| Compound | Space group | Case | Method | Remark | DOS within ~0.4 eV of EF [states/eV per atom] |
|---|---|---|---|---|---|
| NbMo2CrC2 | P3m1 | Ta at the Nb position, 1 in 4 | LDA | doubtful: the average over energy may be far from the value at the Fermi level itself, and can even change the other way | 0.598 |